First-principles data

Task: estimate the HSE06 result for Co on Zr's site in monoclinic ZrO2 (P21/c) (charge +1, spin 2, about C1 symmetry) (remark: a lower, rearranged state exists; the ground state is unsure).
Answer: net spin on all the Co atoms 2.63 electrons, net spin on all the O atoms 1.37 electrons and net spin on all the Zr atoms 0.00 electrons